1T-HfS2, 2D form, 3 layers thick
functional: DFT (LDA)
CBM effective mass: 0.42 m_0

InGaSeTe (P3m1), sheet, 3 layers
functional: PBE+D3(BJ)
CBM effective mass: 0.15 m_0

CdI2-type NiO2, 2D form, 2 layers thick
functional: PBE+D3(BJ)
CBM effective mass: 0.91 m_0

trigonal WSSe (No. 156)
functional: PBE+SOC
CBM effective mass: 0.72 m_0